Simulation summary

ZnCuAg4 (space group C2/m) by r²SCAN => mean distance from the Zn site to its 12 nearest neighbours 2.809 Å
Zr2Zn (space group C2/m) by r²SCAN => mean distance from the Zn site to its 12 nearest neighbours 3.044 Å
PdZn (space group C2/m) by r²SCAN => mean distance from the Zn site to its 12 nearest neighbours 2.729 Å
Zn8AgAu (space group P2/m) by r²SCAN => mean distance from the Zn site to its 12 nearest neighbours 2.767 Å
NbV2Zn3 (space group C2/m) by r²SCAN => mean distance from the Zn site to its 12 nearest neighbours 2.720 Å